Calculations on a bilayer of α-In2Se3-type Al2Se3 (fourfold side down) on α-In2Se3-type Al2Se3 (fourfold side up) with its upper layer shifted 5/12 of the cell's long diagonal from AcBbA AcCbA stacking (sites lettered from the bottom, anions in capitals, AcBbA BaAcB is at 1/3) with r2SCAN+rVV10 (remark: not checked against measurements) yield an energy relative to AcBbA BaAcB stacking of 7.35 meV per unit cell and a spacing of the atomic planes bounding the van der Waals gap of 3.410 Å.

Calculations on a bilayer of α-In2Se3-type In2Te3 (fourfold side down) on α-In2Se3-type In2Te3 (fourfold side up) with its upper layer shifted 5/6 of the cell's long diagonal from AcBbA AcCbA stacking (sites lettered from the bottom, anions in capitals, AcBbA BaAcB is at 1/3) with r2SCAN+rVV10 (remark: not checked against measurements) yield an energy relative to AcBbA BaAcB stacking of 55.25 meV per unit cell and a spacing of the atomic planes bounding the van der Waals gap of 3.679 Å.

With rev-vdW-DF2, we obtain for a bilayer of α-In2Se3-type Al2Te3 (fourfold side down) on α-In2Se3-type Al2Te3 (fourfold side up) in AcBbA AcCbA stacking (sites lettered from the bottom, anions in capitals) (remark: not checked against measurements; sensitive to the choice of valence shells) an energy relative to AcBbA BaAcB stacking of 84.59 meV per unit cell and a spacing of the atomic planes bounding the van der Waals gap of 4.232 Å.